| Compound | Theory | Remark | Result |
|---|---|---|---|
| hexagonal Ru(0001) on an orthorhombic AgCuS(001) substrate | r2SCAN+rVV10 | this method failed a lab check: work of separation | work of separation 2.83 J/m² |
| Pnma Ni2Si(101) on R-3m RbLaSe2(0001) | r2SCAN+rVV10 | this method failed a lab check: work of separation | work of separation 0.33 J/m² |
| marcasite-type NiSb$_2$(010) on a tetragonal Ta$_2$Ni(211) substrate | r2SCAN+rVV10 | - | work of separation 2.99 J/m²; shortest distance across 2.42 Å; contact potential 0.50 eV |
| Co(0001) on CeO2(111) (fluorite structure) | r2SCAN+rVV10 | this method failed a lab check: a work of adhesion's change between two substrates | work of separation 1.86 J/m²; work of adhesion (at most twice the metal's surface energy) 1.86 J/m²; contact angle 106 degrees |
| Al(001) in contact with V-terminated 211 MAX-structured V$_2$AlC(0001) | r2SCAN+rVV10 | this method failed its lab check | work of separation 4.34 J/m²; work of adhesion (at most twice the metal's surface energy) 2.39 J/m²; contact angle 0 degrees |
| P63/mmc Ti2AlC(0001) on Fm-3m HfN(100) | r2SCAN+rVV10 | - | work of separation 2.64 J/m²; shortest distance across 2.64 Å; contact potential 2.54 eV |
| Fm-3m Pt(100) on P21/c NdCuS2(011) | r2SCAN+rVV10 | this method failed a lab check: work of separation | work of separation 2.30 J/m² |
| hexagonal Y$_5$Ge$_3$(10$\bar{1}$0) on an orthorhombic AlInN$_2$(110) [wurtzite (10-10)] substrate | r2SCAN+rVV10 | this method failed a lab check: work of separation | work of separation 2.56 J/m² |
| cubic CoSi$_2$(111) on a cubic Cu$_3$TaSe$_4$(110) substrate | r2SCAN+rVV10 | this method failed a lab check: work of separation | work of separation 0.94 J/m² |
| rhombohedral RbTbSe$_2$(10$\bar{1}$4) on a monoclinic ZrO$_2$(110) substrate | r2SCAN+rVV10 | - | work of separation 0.71 J/m²; shortest distance across 2.23 Å; interface dipole 0.05 eV |
| hexagonal LaZn$_5$(0001) on a cubic HfO$_2$(111) substrate | r2SCAN+rVV10 | this method failed a lab check: work of separation | work of separation 0.85 J/m² |
| orthorhombic NiSi(001) on a rutile-type CoF$_2$(110) substrate | r2SCAN+rVV10 | this method failed a lab check: work of separation | work of separation 1.22 J/m² |